- MoVP2 (P-3m1, no. 164): LAK ΔH_f -0.7 eV atom⁻¹
- Cu4Ni5CoLa2 (Cmmm, no. 65): DFT-r2SCAN electron spin polarization in an energy window around E_F -20.66 %, highest spin moment of any atom 1.787 μ_B, enthalpy of mixing ΔH_mix from the P6/mmm end members LaNi3Cu2 and LaCo3Cu2 7.340 meV atom⁻¹
- Al2NiIr2Zr3Mg (Amm2, no. 38): r²SCAN+SOC theoretical energy gap 0.0 eV
- TiW3Si8 (P4/mmm, no. 123): DFT-PBEsol ΔH_f -0.5 eV atom⁻¹
- SrLuSb (I4/mmm): DFT (LDA) density of electronic states g(E) within roughly 0.2 eV on either side of the Fermi level 1.095 states/eV per atom
- LaScGeO5 (C2/c): DFT (LDA) volume 13 Å³ per atom
- In2PdY3 (P-3m1, no. 164): DFT (LDA) volume 23 Å³ per atom
- InScZnO4 (R3m): SevenNet-0 (machine-learned potential) ΔH_f -2.2 eV atom⁻¹
- V3Re (Fm-3m): LAK density of electronic states g(E) within roughly 0.2 eV on either side of the Fermi level 1.046 states/eV per atom, average electron speed at the Fermi level 4.223 10⁵ m/s
- V2MnS4 (P-1, no. 2): SevenNet-0 (machine-learned potential) (remark: not the ground state) modulus of rigidity (Hill average) 43.28 GPa, Hill Young's modulus E_H 99.31 GPa, highest zone-center phonon frequency of the computed cell 359.2 cm-1, Hill-averaged Poisson ratio 0.147, longitudinal wave speed c_L in a polycrystal 4.871 km/s, transverse sound velocity v_t of the polycrystalline aggregate 3.133 km/s
- Ga7InSe6S2 (P3m1, no. 156), uniaxially strained by -1% along [11-20]: r²SCAN+D3(BJ) (remark: without LO-TO splitting) highest-frequency Γ mode without LO–TO splitting 332 cm-1
- HfSi2C3 (P3m1): WC theoretical energy gap 0.9 eV
- Hg6S2TeSe3 (P1, no. 1): PET-MAD-S 1.6 (machine-learned potential) bulk elastic modulus 47 GPa
- CrSi2 (Fddd, no. 70): GAM modulus of rigidity (Hill average) 207.5 GPa, Hill Young's modulus E_H 498.0 GPa, Hill-averaged Poisson ratio 0.200, longitudinal wave speed c_L in a polycrystal 10.08 km/s, transverse sound velocity v_t of the polycrystalline aggregate 6.169 km/s; vs experiment: CrSi2 (P6222): shear modulus 147 GPa, Young's modulus 347 GPa, Poisson's ratio 0.18
- BaS2O6 (R3, no. 146), cell parameters taken from CaS2O6: optB88-vdW (remark: without LO-TO splitting) highest-frequency Γ mode without LO–TO splitting 1151 cm-1
- Hg2CdMgS4 (I-42m, no. 121): DFT-PBEsol conduction-band effective mass 0.10 m₀
- PbAgCl3 (Pm, no. 6): DFT-PBEsol bulk elastic modulus 18 GPa
- OsMn2Si (Pmmm, no. 47), (100) biaxial strain, ε_∥ = +2.4%, ε_⊥ = 0: PBEsol+SOC (remark: doubtful) net spin moment 0.5 Bohr magnetons per atom
- Co3PdGeSi3 (R3, no. 146): DFT-PBEsol lowest Γ-point phonon frequency excluding acoustic modes (imaginary reported as negative) 131.9 cm-1
- CdAg3 (Pm-3m, no. 221): PBEsol+SOC theoretical energy gap 0.0 eV
- ZnPd2Sr (R-3m, no. 166): DFT-HSE06 lowest Γ-point phonon frequency excluding acoustic modes (imaginary reported as negative) 73.92 cm-1
- Pt6NbTi (P4/mmm, no. 123): vdW-DF-C09 volume 15 Å³ per atom
- VTiS3Se (Cm, no. 8): r²SCAN+rVV10 average of the 6 shortest interatomic distances from the V site 2.403 angstrom
- InAu2Zr (Pmmm, no. 47): DFT-PBEsol density of electronic states g(E) within roughly 0.2 eV on either side of the Fermi level 0.621 states/eV per atom, modulus of rigidity (Hill average) 21.71 GPa, Hill Young's modulus E_H 61.28 GPa, ħω_p (directional average) 5.970 eV, direction-averaged ρλ 9.979 10⁻¹⁶ Ω m², Hill-averaged Poisson ratio 0.411
- ordered Si0.5Ge0.125Sn0.375 (Cm, no. 8): DFT-r2SCAN lattice parameter along the a axis 8.343 angstrom, b lattice parameter 8.280 angstrom, c-axis lattice parameter 5.921 angstrom, density 4.394 g/cm^3, mean nearest-neighbour (NN) spacing 2.488 angstrom, conventional unit-cell parameter β 90.15 °
- AlAg2Zn2 (I4/mmm, no. 139): DFT-PBEsol ΔH_f 0.0 eV atom⁻¹
- InAl2P2As (Cm): PET-OMAD-S (machine-learned potential) Θ_D (elastic) 358.6 K
- SnLa6SiC2 (Fm-3m, no. 225): PET-MAD-S 1.6 (machine-learned potential) bulk elastic modulus 68 GPa
- IrPtLaP2 (I-4m2, no. 119): SCAN density of electronic states g(E) within roughly 0.2 eV on either side of the Fermi level 0.631 states/eV per atom
- Y2LuLaO6 (Pm, no. 6): DFT-PBEsol bulk elastic modulus 141 GPa
- PbSi4C5 (I-4): PET-OMAD-S+D3(BJ) (machine-learned potential) modulus of rigidity (Hill average) 142.0 GPa, Hill Young's modulus E_H 343.3 GPa, C11 349.9 GPa, C12 105.8 GPa, C13 133.2 GPa, C33 323.0 GPa
- SnPb3 (Pm-3m): DFT-PBEsol bulk elastic modulus 50 GPa